{"formula": "amorphous InGaZnO_x (In/Ga/Zn molar ratio 3/2/1)", "case": "11 O atoms (those within 4 Å of the defect) at interstitial H (charge -1; as H on metal; nearest metals Ga at 1.7 Å, Zn at 1.7 Å, Ga at 2.4 Å, In at 2.9 Å and In at 2.9 Å)", "xc": "r2SCAN", "remark": "not checked against measurements; a learned potential made the glass; usually not the lowest form at this charge; without the cell's charged background, about 0.2 eV higher per unit of positive charge", "average initial-state O 1s BE shift vs. the same atoms in the defect-free cell [eV]": -0.16}
{"formula": "gaseous GaCl3(NCMe)", "case": "name: (acetonitrile)trichlorogallium", "xc": "CCSD(T)//ωB97X-D3(BJ)", "remark": "not checked against measurements", "vertical ionization potential [eV]": 10.86, "adiabatic ionisation potential (AIP) [eV]": 10.03, "adiabatic EA with the anion optimized to a complex of weakly interacting fragments [eV]": 1.45, "vertical detachment energy of the anion (weakly bound fragments) [eV]": 3.71}
{"formula": "Si-I", "case": "substitutional S neighboring substitutional N (S_Si–N_Si), ground-state configuration in each charge state", "xc": "HSE06", "lowest eigenvalue of the elastic dipole tensor in charge state 0 (positive for lattice expansion) [eV]": -20.6, "intermediate eigenvalue of the elastic dipole tensor in charge state 0 (positive for lattice expansion) [eV]": -20.6, "largest principal value of the elastic dipole tensor in charge state 0 (positive for lattice expansion) [eV]": -0.2}
{"formula": "bare InP(110)", "case": "surface P atom (bonded to 3 In, and to O of the adsorbate; 0.1 Å below the adsorbate-free surface's top heavy atom) beside reacted N2O (split into N2 (with no bond to the surface) and O (on P)), coverage 0.68 per nm²", "xc": "r2SCAN on r2SCAN+rVV10 geometries", "remark": "other products may be lower", "net Bader charge of the phosphorus atom in the ground state [e]": 0.58, "Bader atomic charge q(P) in the core-hole final state, hole charge counted [e]": 0.35}
{"formula": "amorphous oxide of Ga and Zn in the atomic ratio 1:1", "case": "O atom (bonded to 2 Ga and 1 Zn at 1.84 to 2.03 Å), non-defective cell, melt-quench realization 4", "xc": "r2SCAN", "remark": "such values missed their lab check; a learned potential made the glass", "C_Q(¹⁷O) [MHz]": 3.71, "electric-field-gradient (EFG) asymmetry η": 0.47}
{"formula": "OsAl", "sg": "Pm-3m", "case": "I trapped at a vacancy of Al, I next to 8 Os and 6 Al", "xc": "r2SCAN", "Bader charge on I [e]": 0.22, "iodine atomic volume V from Bader partitioning [Å³]": 15.5}
{"formula": "F-terminated Ge(100)-(2×1) (one F per dimer atom)", "case": "etch step (*Ge)GeF3 + HF(g) → *GeH + GeF4(g) (HF breaking the last Ge-Ge back bond; once the site has reacted with 2 F2), lateral cell size: 1.28 nm²", "xc": "HSE06-D3(BJ)//r2SCAN+rVV10", "remark": "r2SCAN+rVV10 missed its lab check on barriers; may include the relief of strain in an etched pit; other bonds change too", "reverse barrier from the adsorbed products [eV]": 1.69}
{"formula": "amorphous InGaZnO_x (In/Ga/Zn molar ratio 1/2/1)", "case": "Zn atom (neighbours O at 2.04, 2.04, 2.04 and 2.39 Å; H at 1.64 Å; nearest metal Ga at 2.92 Å; 1.64 Å from the defect) at an O vacancy holding one H (charge -1; as H on metal; the missing O was bonded to 1 In, 1 Ga and 1 Zn; nearest metals Ga at 1.6 Å, Zn at 1.7 Å, In at 2.5 Å, Zn at 3.2 Å and Ga at 3.2 Å)", "xc": "r2SCAN", "remark": "such values missed their lab check; a learned potential made the glass; metals trap two of the electrons, and in HSE06 such forms are almost never as stable as charge +1", "⁶⁷Zn C_Q [MHz]": -15.2, "electric-field-gradient (EFG) asymmetry η": 0.40}
{"formula": "vitreous Ga₂O₃", "case": "reaction Ga-O + HCl → Ga-Cl + H-O of one molecule with one Ga-O bond, after reaction at a single typical 1.84 Å bond, target Ga originally 4-fold coordinated by O, leaving O 3-fold by Ga at 114° and 114° to the bond", "xc": "r2SCAN+rVV10", "remark": "a learned potential made the glass; other bonds change too; the molecule falls apart with no barrier; the attacked bond doesn't fully break", "q_Bader(attacked Ga) [e]": 1.94, "Bader charge on the leaving O atom [e]": -1.31, "Bader effective charge of the Cl atom originating from the molecule [e]": -0.69, "atoms-in-molecules (AIM) net charge of the transferred hydrogen [e]": 0.65}
{"formula": "F on N's site with added H near the interface of Si3N4 on the polar faces of GaN", "case": "depth 1.2 Å in the GaN, Ga-polar (0001) face against Si₃N₄, interface 1", "xc": "HISS", "remark": "one site in one model; includes a wider rearrangement of the stack; its rebonding leaves an atom further out short of a bond; not checked against measurements", "binding energy with respect to atomic H (positive = exothermic binding), q = 0 → 0 [eV]": 0.73}
{"formula": "amorphous SiO2 with 4.1 F per nm²", "case": "etch step (*O)2SiF2 + COF2(g) → (*O)SiF3 + *OCOF (COF2 breaking the Si-O back bond; once the site has reacted with 1 HF), at the Si that starts bonded to F at 1.56, F at 1.57, O at 1.60 and O at 1.60 Å, whose 1.60 Å bond breaks, 1.45 nm² cell", "xc": "transition-state theory on HSE06-D3(BJ)//r2SCAN+rVV10", "remark": "r2SCAN+rVV10 missed its lab check on barriers; one patch of a glass that a learned potential made; one site of one small amorphous model; the surface is metastable, as it has a lower form", "log10 of the reaction rate per free site in s⁻¹ from the gas phase at 1 Torr and 25 °C": -30.4, "log10 of the reaction rate per free site in s⁻¹ from the gas phase at 1 Torr and 250 °C": -17.2, "log10 of the reaction rate per free site in s⁻¹ from the gas phase at 1 Torr and 600 °C": -10.0, "log base 10 of the per-second reaction rate constant of the adsorbed species at 25 °C": -24.3, "log base 10 of the per-second reaction rate constant of the adsorbed species at 250 °C": -9.1, "log base 10 of the per-second reaction rate constant of the adsorbed species at 600 °C": -1.0}
{"formula": "amorphous oxide of In and Ga in the atomic ratio 2:1", "case": "O atom (of a hydroxyl; neighbours In at 2.12 Å (which has 6 O), In at 2.17 Å (6 O), In at 2.34 Å (6 O); H at 0.998 Å; 1.0 Å from the defect) at interstitial H (charge +1; as a hydroxyl; nearest metals In at 2.4 Å, In at 2.4 Å, In at 2.7 Å, Ga at 2.7 Å and Ga at 2.9 Å), broadening = 1 eV, energy calibrated to expt. ZnO peak", "xc": "LAK with a full core hole on r2SCAN geometries", "remark": "not checked against measurements; a learned potential made the glass", "O K-edge XAS peak cross-section (1st of 4 peaks) [Mb]": 0.76, "O K-edge XANES peak height (absolute cross section, 2nd of 4 peaks) [Mb]": 1.16, "O K-edge XANES peak cross-section (peak 3 of 4) [Mb]": 1.12, "O K-edge absorption cross section at the 4th of 4 peaks [Mb]": 0.42}
{"formula": "h-BN", "sg": "P63/mmc", "case": "Si on B's site next to Si on B's site, at the measured lattice, charge +1, spin 1/2, about C1 symmetry, nucleus: N with 2 B at 1.43 Å and 1 Si at 1.69 Å, 1.69 Å from the atom with the most spin", "xc": "DD-PBE0 on HSE06 geometries", "¹⁴N isotropic hyperfine coupling constant [MHz]": 20.1, "¹⁴N dipolar HFCC A_dip (A∥ = A_iso + 2A_dip) [MHz]": 3.18, "CQ(¹⁴N) [MHz]": -1.17, "local spin population from Voronoi analysis [electrons]": 0.058}
{"formula": "monoclinic HfO₂", "case": "Nb atom occupying a Hf lattice site neighboring a La atom occupying a Hf lattice site (Nb_Hf–La_Hf), charge -1, spin 1/2, about C1 symmetry, nucleus: O with 3 Hf at 2.07 to 2.32 Å, 1 Nb at 2.27 Å and 1 O at 2.37 Å, 2.27 Å from the atom with the most spin", "xc": "r2SCAN on HSE06 geometries", "local spin population from Voronoi analysis [electrons]": 0.029}
{"formula": "reaction Rh(C2H4)2(acac)* → Rh(C2H4)(acac)* + C2H4* on Rh(111) precovered with 5.7 NH per nm²", "case": "1.57 nm² cell, acac: acetylacetonate", "xc": "optB88-vdW//rev-vdW-DF2", "remark": "the same calculation in rev-vdW-DF2 missed its lab check on clean surfaces' barriers; the barrier may be far too high, as the path may not begin at the reactant's lowest pose; any barrier to entering the layer is left out; DFT didn't follow the whole path", "apparent activation barrier, referenced to the gas-phase reactant [eV]": -0.05}
{"formula": "InAs (F-43m) with Sn on 3.12% of the As sites (5.6×10²⁰ cm⁻³)", "case": "periodic array of neutral dopants, at the undoped r2SCAN+rVV10 lattice, no spin-orbit coupling", "xc": "HSE06 on r2SCAN geometries", "remark": "not checked against measurements", "energy difference between the valence band edge and the Fermi level (Ev − EF) [eV]": 0.155, "EC − EF [eV]": 0.416}
{"formula": "amorphous oxide of In and Zn in the atomic ratio 2:1", "case": "In atom (bonded to 6 O; 2.71 Å from the defect) at interstitial H (charge -1; as a hydroxyl; nearest metals Zn at 2.4 Å, Zn at 2.6 Å, In at 2.7 Å, In at 2.8 Å and In at 2.8 Å)", "xc": "r2SCAN", "remark": "not checked against measurements; a learned potential made the glass; it may ionize in a larger cell; metals trap two of the electrons, and in HSE06 such forms are almost never as stable as charge +1; without the cell's charged background, about 0.2 eV higher per unit of positive charge; with the core hole its sign may differ", "initial-state contribution to the In 1s binding energy shift from the average over In atoms in the defect-free film [eV]": -0.12, "In 1s binding energy shift in the initial-state approximation, relative to the same atom without the defect [eV]": 0.28}
{"formula": "bare Pd(111) surface", "case": "surface Pd atom (bonded to H and 9 Pd; level with the adsorbate-free surface's top heavy atom; one of 6 alike) beside reacted SiH4 (split into SiH (on Pd) and 3 × H (on Pd)), adsorbate coverage of 0.95 per nm²", "xc": "r2SCAN+rVV10", "remark": "other products may be lower", "Pd–H bond length [Å]": 1.77, "Pd-Pd bond length (min) [Å]": 2.70, "longest Pd–Pd bond length [Å]": 2.79}
{"formula": "gas-phase ligand-exchange intermediate (reactants MoHCl₄ + BH₃, products MoH₂Cl₃ + BH₂Cl)", "case": "doublet, with both the old and the new bonds, off the path", "xc": "ωB97X-V", "r_B–Cl (bond formed during the reaction) [Å]": 1.92, "Mayer bond order for the boron–chlorine bond established in the course of the reaction": 0.72}
{"formula": "the gas-phase protolysis BHCl2 + H2 → BH2Cl + HCl", "xc": "transition-state theory with Eckart tunneling on PBE0-D3(BJ)//ωB97X-D3(BJ)", "remark": "the same calculation in ωB97M-V missed its lab check on rates", "log10(k∞/cm³ molecule⁻¹ s⁻¹) at 100 °C": -29.1, "log10(k∞/cm³ molecule⁻¹ s⁻¹) at 200 °C": -25.4, "log10(k∞/cm³ molecule⁻¹ s⁻¹) at 300 °C": -23.0, "log10(k∞/cm³ molecule⁻¹ s⁻¹) at 400 °C": -21.3}
{"formula": "shorted capacitor of polar (Pca21) Hf0.5Zr0.5O2 (001) on Ti-ended TiN(111) and under Ta(110)", "case": "8 cation planes thick, ordered alloy, rock-salt TiN and bcc Ta strained to fit the film, abrupt single-domain model, polarization counted from cubic fluorite, polarized toward the top interface, planes counted from the interface that the polarization points away from", "xc": "r2SCAN+rVV10", "remark": "not checked against measurements", "out-of-plane polar offset Δz(cation–anion) at cation plane 2 [Å]": 0.30, "out-of-plane polar offset Δz(cation–anion) at cation plane 3 [Å]": 0.31, "out-of-plane polar offset Δz(cation–anion) at cation plane 4 [Å]": 0.32, "out-of-plane polar offset Δz(cation–anion) at cation plane 5 [Å]": 0.32, "out-of-plane polar offset Δz(cation–anion) at cation plane 6 [Å]": 0.33, "out-of-plane polar offset Δz(cation–anion) at cation plane 7 [Å]": 0.33}
{"formula": "reaction (Cp)* → cyclo[CCHCHCHCH]* + H* on Ni-terminated δ-Ni2Si(100) (axes b < a < c) precovered with 15.3 Si per nm²", "case": "periodic surface cell of 1.05 square nanometres", "xc": "RPBE//rev-vdW-DF2", "remark": "not checked against measurements; the surface itself rearranges", "reaction energy for separately adsorbed reactants and products [eV]": -0.18}
{"formula": "uncoated wurtzite-phase ZnO (101̄0)", "case": "ordered monolayer of the carboxylic acid C13H10O2 (R-COOH → RCOO* + H*, R = biphenyl-4-yl, H* on a surface anion), molecular coverage 2.39 nm⁻², 2 per periodic cell", "xc": "BEEF-vdW on rev-vdW-DF2 geometries", "remark": "not checked against measurements", "reaction energy per molecule relative to the uncoated surface and gas-phase molecules (negative = favorable) [eV]": -2.61}
{"formula": "amorphous InGaZnO_x (In/Ga/Zn molar ratio 5/1/3)", "case": "O atom (bonded to 2 In, 1 Ga and 1 Zn; to 1 In, 1 Ga and 1 Zn without the defect; 3.27 Å from the defect) at an O vacancy (charge 0; the missing O was bonded to 2 In and 2 Zn; nearest metals Zn at 1.6 Å, Zn at 1.7 Å, In at 2.0 Å, In at 2.3 Å and Ga at 3.3 Å)", "xc": "r2SCAN", "remark": "such values missed their lab check; a learned potential made the glass; the structure isn't a minimum in HSE06; the sign means little, as η is near 1", "C_Q(¹⁷O) [MHz]": 2.80, "electric-field-gradient (EFG) asymmetry η": 0.90}